Compound, Symmetry, Method, Remark, Result
CdSnSbAs, "I2_12_12_1, No. 24", r²SCAN with spin–orbit coupling, "The undoped crystal's own electrons and holes change the coefficient by 10 μV/K or more up to 10¹⁹ per cm³ at 300 K, up to 10¹⁹ at 600 K and up to 10²⁰ at 900 K, and the second set's often at heavier doping and lower temperature too. Those values, of which some even have their sign reversed, hang on the gap, and on giving electrons and holes the same relaxation time. r2SCAN usually makes a gap too narrow. HSE06 gives these bands a gap of 0.01 eV", intrinsic conductivity per unit relaxation time (σ/τ) at T = 300 K 0.51 ×10¹⁸ per Ω m s; intrinsic conductivity per unit relaxation time (σ/τ) at T = 600 K 1.4 ×10¹⁸ per Ω m s; intrinsic conductivity per unit relaxation time (σ/τ) at T = 900 K 3.0 ×10¹⁸ per Ω m s
Mn5Si3-type Y5Si3, -, r2SCAN meta-GGA, -, "plasma frequency 1.7 eV; vF,rms 0.23 ×10⁶ m/s; N_↑(EF) + N_↓(EF) 0.52 per eV per atom; electron-phonon coupling strength 0.30; transport electron-phonon coupling constant 0.36; phonon energy at 50% of the integrated transport EPC strength λtr 14 meV"